Simulation summary

MgTi2Ir (Fm-3m, No. 225) was studied in PET-OMAD-S (machine-learned potential), where its polycrystalline longitudinal elastic wave velocity vl equals 4.826 km s⁻¹, its shear sound speed (polycrystalline) equals 2.000 km s⁻¹ and its Debye characteristic temperature from elastic data equals 269.9 K.

ScRuCoIn (F-43m, No. 216) was studied in PET-OMat-S (machine-learned potential), where its polycrystalline longitudinal elastic wave velocity vl equals 5.097 km s⁻¹, its shear sound speed (polycrystalline) equals 2.667 km s⁻¹ and its Debye characteristic temperature from elastic data equals 352.3 K.

Within GGA-PBEsol, Ag7AuSn2Sb2 (Fmm2) is found to have a polycrystalline longitudinal elastic wave velocity vl of 3.345 km s⁻¹, a shear sound speed (polycrystalline) of 1.245 km s⁻¹ and a Debye characteristic temperature from elastic data of 154.9 K.

Within GGA-PBEsol, LaY3Ni4 (Cm, No. 8) is found to have a polycrystalline longitudinal elastic wave velocity vl of 4.064 km s⁻¹, a shear sound speed (polycrystalline) of 1.915 km s⁻¹ and a Debye characteristic temperature from elastic data of 237.0 K.

Fr4Na4TeSe3 (I4mm) was studied in GGA-PBEsol, where its polycrystalline longitudinal elastic wave velocity vl equals 2.405 km s⁻¹, its shear sound speed (polycrystalline) equals 1.310 km s⁻¹ and its Debye characteristic temperature from elastic data equals 132.7 K.

MgHgTeSe (Cm, No. 8) was studied in GGA-PBEsol, where its polycrystalline longitudinal elastic wave velocity vl equals 3.214 km s⁻¹, its shear sound speed (polycrystalline) equals 1.515 km s⁻¹ and its Debye characteristic temperature from elastic data equals 162.7 K.

Within LDA, ordered Ga0.5Al0.5Sb (Pmn21, No. 31) is found to have a polycrystalline longitudinal elastic wave velocity vl of 4.458 km s⁻¹, a shear sound speed (polycrystalline) of 2.553 km s⁻¹ and a Debye characteristic temperature from elastic data of 277.9 K.

Within GGA-PBEsol, Ba4Sr2ZrO8 (I4/mmm, No. 139) is found to have a polycrystalline longitudinal elastic wave velocity vl of 5.155 km s⁻¹, a shear sound speed (polycrystalline) of 2.872 km s⁻¹ and a Debye characteristic temperature from elastic data of 355.0 K.